Calculated properties

Rb2Na2P2Se6 (C2/m) was studied in r²SCAN+rVV10, where its density of states effective mass for electrons equals 0.97 m0, its effective density of states at the conduction band edge at 300 K equals 2.4e+19 per cm³, its energy difference between the first and second conduction bands equals 0.40 eV, its effective mass of holes equals 1.8 m0, its hole density-of-states effective mass equals 3.8 m0 and its 300 K effective density of valence-band states NV equals 1.8e+20 per cm³.
Within r²SCAN+rVV10, TlF (P4/nmm) is found to have a density of states effective mass for electrons of 1.0 m0, an effective density of states at the conduction band edge at 300 K of 2.6e+19 per cm³, an energy difference between the first and second conduction bands of 0.43 eV, an effective mass of holes of 2.1 m0, a hole density-of-states effective mass of 6.8 m0 and a 300 K effective density of valence-band states NV of 4.5e+20 per cm³.